Computed values

tetragonal Be1 S2 Zn1 (I-42d, no. 122), (1 1 0) surface plane, 7.2 Å thick layer | r2SCAN | calculated lowest direct band-gap energy E_dir: 3.989 eV
trigonal F1 Ga1 S1 (P3m1, no. 156), two-dimensional structure, 1 ML | r2SCAN (remark: doubtful) | EA: 3.2 eV
orthorhombic As3 Fe2 Ti4 (Amm2, no. 38), (0 1 0) surface plane, 16.6 Å thick layer | r2SCAN+rVV10 (remark: doubtful) | magnetization M: 0.4 μB/atom
Sc2Se3 (Fddd), (010) surface, 8.0 Å film | HSE06 | surface energy per unit area: 0.4 J/m^2
rhombohedral Au1 Ba2 Mg1 (R3m, no. 160) | PBEsol | near-Fermi-level density of states (DOS, window half-width ≈ 0.2 eV): 0.882 states/eV per atom | avg. Fermi velocity v_F: 3.596 10⁵ m/s | G_H: 4.27 GPa | aggregate Young's modulus Y (VRH): 11.70 GPa | single-crystal elastic constant C11: 29.29 GPa | single-crystal elastic constant C12: 23.08 GPa
tetragonal As3 Au5 Ba2 (P-4m2, no. 115), neutral krypton at an interstitial site (Kr_i), simulation box of 30 atoms | PBEsol (remark: doubtful: it relaxed to a cell whose proportions differ from the given one's by over 8%) | near-Fermi-level density of states (DOS, window half-width ≈ 0.4 eV): 0.325 states/eV per atom
trigonal Sb2 Se1 Y3 (P-3m1, no. 164) | HSE06 | calculated bandgap: 0.0 eV
monoclinic Ag2 Cu2 O6 Te1 (C2/m, no. 12), (0 1 0) surface plane, 4.4 Å thick layer | HSE06 (remark: not the ground state) | valence band maximum below the vacuum level: 6.3 eV
rhombohedral Cr1 H6 Na3 (R-3, no. 148), manganese-on-chromium substitution (Mn_Cr), 1 in every 7 substituted | LDA | total spin magnetic moment of the cell: 20 Bohr magnetons | largest local magnetic moment (spin contribution): 2.804 Bohr magnetons
rhombohedral Cr1 N4 Ti2 Zr1 (R3m, no. 160), (11-20) surface plane, 7.6 Å thick layer | HSE06 (remark: doubtful: it includes the strain energy of another functional's geometry) | surface energy per unit area: 2.7 J/m^2
monoclinic Fe1 Nb2 O6 (C2/m, no. 12) | r2SCAN | ΔE_f: -2.5 eV per atom
4H-ZnS (P63mc), Ca substituting for Zn (site 2 of 2), 1 in 16 | AM05 (remark: doubtful: it includes the strain energy of another functional's geometry) | ΔE_sub: -1.4 eV
Lu3Te2SeH3 (R32) | r2SCAN+rVV10 (remark: doubtful: it includes the strain energy of another functional's geometry) | ΔE_mix vs. P-6m2 LuTeH and P-6m2 LuSeH: 25.33 meV per atom
orthorhombic C1 Nb1 V1 (Pnma, no. 62) | SevenNet-l3i5 (machine-learned potential) | K_0: 192 GPa
monoclinic ZrO2, germanium-on-oxygen substitution (Ge_O) (3-fold site), 1 in every 16 substituted | MACE-MPA-0 (machine-learned potential) | ΔE_sub: 8.9 eV
tetragonal Ag2 Sc1 Y3 (P4/mmm, no. 123), (1 0 1) surface plane, 13.6 Å thick layer | mBEEF | near-Fermi-level density of states (DOS, window half-width ≈ 0.2 eV): 1.066 states/eV per atom